B3LYP-D4/C-PCM with no outer waters run on aqueous [Y(HO2)(OH)(H2O)5]⁺, distorted dodecahedral, singlet, ligand bound by 1 O and 1 OH, protonated at coordinated O; ligand, in any protonation state: peroxide finished: Y–O(ligand) distance = 2.254 Å, bond length from Y to the ligand's OH = 2.455 Å, length of the Y–O(H) bond = 2.170 Å, shortest Y–Ow bond distance = 2.424 Å, Y–H2O bond length (max) = 2.464 Å